## amorphous oxide of Ga and Zn in the atomic ratio 5:1, O atom (bonded to 2 Ga and 1 Zn at 1.86 to 1.99 Å), defect-free, quenched sample 2
r²SCAN results
remark: such values missed their lab check; a learned potential made the glass
¹⁷O quadrupole coupling C_Q (eQV_zz/h): 5.53 MHz
quadrupole asymmetry parameter η: 0.64

## a-InGaZnO4 at a low density of 5.24 g/cm³, O atom (bonded to 2 Ga and 1 Zn; 3.64 Å from the defect) at interstitial H (charge +1; as a hydroxyl; nearest metals Ga at 2.3 Å, Zn at 2.6 Å, Zn at 2.8 Å, Ga at 3.3 Å and In at 3.5 Å)
LAK on r2SCAN geometries results
remark: such values missed their lab check; a learned potential made the glass
¹⁷O quadrupole coupling C_Q (eQV_zz/h): 4.71 MHz

## amorphous In-Ga-Zn oxide (In:Ga:Zn = 2:1:1), O atom (bonded to 2 In and 2 Zn; 2.51 Å from the defect) at an O vacancy holding two H (charge +2; as one H on metal and a hydroxyl; the missing O was bonded to 1 In, 1 Ga and 2 Zn; nearest metals In at 1.8 Å, Zn at 2.0 Å, Zn at 2.2 Å, Ga at 2.4 Å and Zn at 3.6 Å)
LAK on r2SCAN geometries results
remark: such values missed their lab check; a learned potential made the glass
¹⁷O quadrupole coupling C_Q (eQV_zz/h): -2.22 MHz

## amorphous In-Ga-Zn oxide (In:Ga:Zn = 1:3:6), O atom (of a hydroxyl; neighbours Zn at 1.95 Å (which has 4 O), Zn at 2.00 Å (4 O), Zn at 2.33 Å (5 O); H at 0.976 Å; 0.98 Å from the defect) at interstitial H (charge -1; as a hydroxyl; nearest metals Zn at 2.3 Å, Zn at 2.4 Å, Ga at 2.4 Å, Zn at 2.7 Å and Zn at 2.9 Å)
LAK on r2SCAN geometries results
remark: such values missed their lab check; a learned potential made the glass; metals trap two of the electrons, and in HSE06 such forms are almost never as stable as charge +1
¹⁷O quadrupole coupling C_Q (eQV_zz/h): -5.70 MHz
quadrupole asymmetry parameter η: 0.20

## non-crystalline Ga2O3, O atom (bonded to 3 Ga; 3.01 Å from the defect) at an O vacancy holding one H (charge -1; as H on metal; the missing O was bonded to 3 Ga; nearest metals Ga at 1.3 Å, Ga at 1.8 Å, Ga at 2.5 Å, Ga at 3.0 Å and Ga at 3.1 Å)
LAK on r2SCAN geometries results
remark: such values missed their lab check; a learned potential made the glass; metals trap two of the electrons, and in HSE06 such forms are almost never as stable as charge +1
¹⁷O quadrupole coupling C_Q (eQV_zz/h): 5.35 MHz

## amorphous In-Ga-Zn oxide (In:Ga:Zn = 3:1:1), O atom (bonded to 3 In and 1 Zn; 3.91 Å from the defect) at interstitial H (charge -1; as H on metal; nearest metals In at 1.9 Å, In at 1.9 Å, Ga at 2.7 Å, Zn at 3.0 Å and Zn at 3.0 Å)
LAK on r2SCAN geometries results
remark: such values missed their lab check; a learned potential made the glass; usually not the lowest form at this charge; includes a lasting rearrangement of the glass
¹⁷O quadrupole coupling C_Q (eQV_zz/h): 2.36 MHz

## amorphous oxide of In and Ga in the atomic ratio 1:1, O atom (bonded to 2 In and 1 Ga; 3.77 Å from the defect) at an O vacancy (charge +2; the missing O was bonded to 3 In and 1 Ga; nearest metals In at 2.2 Å, Ga at 2.3 Å, In at 2.5 Å, In at 2.6 Å and Ga at 3.8 Å)
HSE06 on r2SCAN geometries results
remark: such values missed their lab check; a learned potential made the glass
¹⁷O quadrupole coupling C_Q (eQV_zz/h): -3.13 MHz

## amorphous In-Zn oxide (In:Zn = 5:1), O atom (bonded to 4 In; 2.95 Å from the defect) at an O vacancy holding one H (charge +1; as H on metal; the missing O was bonded to 4 In and 1 Zn; nearest metals Zn at 1.9 Å, In at 2.4 Å, In at 2.6 Å, In at 2.8 Å and In at 2.8 Å)
HSE06 on r2SCAN geometries results
remark: such values missed their lab check; a learned potential made the glass
¹⁷O quadrupole coupling C_Q (eQV_zz/h): -1.79 MHz

## amorphous mixed oxide of indium, gallium and zinc in the atomic proportions 1:3:2, O atom (bonded to 2 Ga and 2 Zn at 1.89 to 2.04 Å), defect-free, quenched sample 7
r²SCAN results
remark: such values missed their lab check; a learned potential made the glass
¹⁷O quadrupole coupling C_Q (eQV_zz/h): 2.43 MHz
quadrupole asymmetry parameter η: 0.34

## amorphous oxide of In and Zn in the atomic ratio 1:3, O atom (bonded to 1 In and 3 Zn at 1.97 to 2.16 Å) (the higher in coupling of 2 such), defect-free, quenched sample 3
r2SCAN with semicore states results
remark: such values missed their lab check; a learned potential made the glass
¹⁷O quadrupole coupling C_Q (eQV_zz/h): -1.21 MHz

## amorphous mixed oxide of indium, gallium and zinc in the atomic proportions 1:2:1, O atom (bonded to 1 In, 1 Ga and 2 Zn at 1.95 to 2.15 Å), defect-free, quenched sample 3
r²SCAN results
remark: such values missed their lab check; a learned potential made the glass
¹⁷O quadrupole coupling C_Q (eQV_zz/h): 2.32 MHz
quadrupole asymmetry parameter η: 0.31

## amorphous mixed oxide of indium, gallium and zinc in the atomic proportions 3:1:2, O atom (bonded to 1 In and 3 Zn at 1.95 to 2.09 Å), defect-free, quenched sample 2
HSE06 on r2SCAN geometries results
remark: such values missed their lab check; a learned potential made the glass
¹⁷O quadrupole coupling C_Q (eQV_zz/h): 3.36 MHz

## amorphous In-Ga-Zn oxide (In:Ga:Zn = 4:2:3), O atom (neighbours In at 2.10 Å (which has 5 O), In at 2.15 Å (5 O), In at 2.21 Å (5 O), In at 2.52 Å (6 O); 2.56 Å from the defect) at an O vacancy (charge 0; the missing O was bonded to 3 In; nearest metals In at 1.5 Å, In at 2.1 Å, In at 2.5 Å, Zn at 2.8 Å and Zn at 3.3 Å)
HSE06 on r2SCAN geometries results
remark: such values missed their lab check; a learned potential made the glass
¹⁷O quadrupole coupling C_Q (eQV_zz/h): -2.76 MHz
quadrupole asymmetry parameter η: 0.87

## amorphous In-Ga-Zn oxide (In:Ga:Zn = 2:2:1), O atom (bonded to 2 In, 1 Ga and 1 Zn; 3.49 Å from the defect) at interstitial H (charge +1; as a hydroxyl; nearest metals In at 2.3 Å, Ga at 2.6 Å, In at 2.6 Å, In at 2.7 Å and Ga at 2.9 Å)
HSE06 on r2SCAN geometries results
remark: such values missed their lab check; a learned potential made the glass; the sign means little, as η is near 1
¹⁷O quadrupole coupling C_Q (eQV_zz/h): -1.95 MHz

## amorphous mixed oxide of indium, gallium and zinc in the atomic proportions 1:1:2, O atom (bonded to 1 Ga and 3 Zn; 3.46 Å from the defect) at interstitial H (charge -1; as a hydroxyl; nearest metals In at 2.5 Å, In at 2.6 Å, Zn at 2.6 Å, Zn at 2.8 Å and In at 2.9 Å)
HSE06 on r2SCAN geometries results
remark: such values missed their lab check; a learned potential made the glass; metals trap two of the electrons, and in HSE06 such forms are almost never as stable as charge +1
¹⁷O quadrupole coupling C_Q (eQV_zz/h): -2.44 MHz

## amorphous In-Zn oxide (In:Zn = 1:1), O atom (bonded to 3 In and 1 Zn; 3.61 Å from the defect) at an O vacancy holding two H (charge 0; as two H on metals; the missing O was bonded to 2 In and 1 Zn; nearest metals Zn at 1.9 Å, In at 2.0 Å, In at 2.1 Å, In at 3.1 Å and In at 3.4 Å)
LAK on r2SCAN geometries results
remark: such values missed their lab check; a learned potential made the glass; includes a lasting rearrangement of the glass
¹⁷O quadrupole coupling C_Q (eQV_zz/h): 1.62 MHz